Simulation summary

- LiCu$_{12}$Al$_{16}$ (space group I$\bar{4}$3m): PBEsol volume 13.7 Å³/atom